Computed values

compound; space group; system; functional; remark; result
Br-adsorbed Rh(111) (θ = 16.1 Br/nm², initially adsorbate-free surface); -; 0.75 nm^2 surface supercell; r2SCAN+rVV10; "a rebuilt layer, which a real surface needn't reach; r2SCAN+rVV10's magnetism here may be an artefact"; "initial mean Bader charge on lifted surface Rh with 6 bonds to added Br -0.05 e; final mean Bader charge on lifted surface Rh with 6 bonds to added Br 0.69 e"
SiH3Cl* → SiH3* + Cl* step on PtSi(011) with Si termination, axes b < a < c, and 5.1 F per nm² preadsorbed; -; cell cross-section 1.58 nm^2; harmonic transition-state theory on rev-vdW-DF2; this method missed its lab check on clean surfaces' barriers; "log₁₀ of the forward rate constant k_f (s⁻¹) at 200 °C -3.5; log₁₀ of the forward rate constant k_f (s⁻¹) at 300 °C -0.9; log₁₀ of the forward rate constant k_f (s⁻¹) at 400 °C 0.9; log10(s_r) at 300 °C, with s_r the reactive sticking coefficient without blocking by the layer -13.6"
wurtzite ZnO; P63mc; Na on Zn's site next to S on O's site, charge 0, spin 1/2, about C3v symmetry, nucleus: Zn with 4 O at 1.96 to 1.98 Å, 4.58 Å from the atom with the most spin, mean of 6 alike; HSE; "this charge is never the stable one; the isotropic part lacks core polarization"; "isotropic hyperfine coupling constant of ⁶⁷Zn -2.27 MHz; b(⁶⁷Zn) (hyperfine convention A∥ = a + 2b) 0.27 MHz"
Si3H8* + I* → SiH3SiH2SiH2* + HI* step on Si-terminated TaSi2(10-12) bearing an I precoverage of 6.5 atoms per nm²; -; cell cross-section 1.53 nm^2; rev-vdW-DF2; "this method missed its lab check on clean surfaces' barriers; the barrier may be too high, as the path starts above the reactants' lowest state; the surface itself rearranges; the layer rearranges into a higher form than its reference, and a lower one may exist; the search may have missed a lower arrangement of the layer; a lower path, on which other bonds change too, may exist; it binds differently on the clean surface; the clean surface's value is doubtful"; E_TS(covered) − E_TS(clean), both relative to the gas phase 3.34 eV
amorphous ternary oxide containing gallium and zinc in a mole ratio of 1 to 2; -; "H atom (neighbours Zn at 1.68 Å (which has 3 O), Zn at 1.69 Å (3 O); nearest O at 2.70 and 2.91 Å) at an O vacancy holding two H (charge +2; as one H on metal and a hydroxyl; the missing O was bonded to 4 Zn; nearest metals Zn at 1.8 Å, Zn at 1.9 Å, Zn at 2.1 Å, Zn at 2.4 Å and Zn at 3.4 Å)"; HSE06 on r2SCAN geometries; "such values missed their lab check, which had only other elements; a learned potential made the glass"; "C_Q(²H) 0.052 MHz; quadrupolar asymmetry parameter η_Q 0.72"
beta-Ga2O3; C2/m; Ca on Ga's site next to a vacancy of O, on the O site with 3 Ga neighbours at a mean 1.91 Å and the Ga site with 6 O neighbours at a mean 2.00 Å, net spin 0 μB at charge +1 and 1 μB at charge 0; r²SCAN; one charge is never the lowest (negative U); "ΔQ in the one-dimensional configuration coordinate diagram (+1/0) 10.03 amu^½ Å; largest single-atom relaxation between charge states +1 and 0 1.11 Å"
amorphous InGaZnO4 with 6.9 OH per nm²; -; "Sn atom (in Br2HOSn; bonded to O and 2 Br, and to 3 O of the surface) of the adsorbed product of the step O-SnBr3* + H2O → O-SnBr2(OH)* + HBr (earlier: SnBr4 binds at O-H and loses Br as HBr), coverage 0.86 per nm²"; HSE06 ΔSCF on r2SCAN+rVV10 geometries; "its lab check passed, but had no case like this; one small patch, and a learned potential made the glass; the surface is metastable, as it has a lower form; its calibration, in a metal, may not carry over; the product may have lower forms"; binding energy E_b of the tin 3d5/2 level with respect to the vacuum level of the surface without adsorbates (calibrated to one measured line) 491.97 eV
*Al(N(CH3)2)3Cl → *Al(N(CH3)2)2Cl + *N(CH3)2 on NiAl(100) (Al-terminated); -; -; harmonic transition-state theory on optB88-vdW//rev-vdW-DF2; the same calculation in rev-vdW-DF2 missed its lab check on barriers; "log₁₀ of the forward rate constant k_f (s⁻¹) at 200 °C 5.8; log₁₀ of the forward rate constant k_f (s⁻¹) at 300 °C 7.1; log₁₀ of the forward rate constant k_f (s⁻¹) at 400 °C 8.0; log10 of the reverse rate constant in s⁻¹ at 300 °C, per site at unit coverages -0.5"